DFT results

According to r²SCAN+rVV10, a surface O atom (bonded to Si, and to Sn of the adsorbate; 0.4 Å below the adsorbate-free surface's top heavy atom) beside the adsorbed product of the step Sn-O-H* + HfCl4 → Sn-O-HfCl3* + HCl (earlier: SnCl4 binds at O-H and loses Cl as HCl, then H2O replaces the grafted group's Cl with OH, releasing HCl (three times)) on (101) face of alpha-cristobalite SiO<sub>2</sub> carrying 4.9 hydroxyls per square nanometre as single silanols (coverage 0.61 per nm²) (remark: the product may have lower forms) has a bond length d(O-Si) of 1.61 Å and a bond length between surface O and adsorbate Sn of 1.93 Å.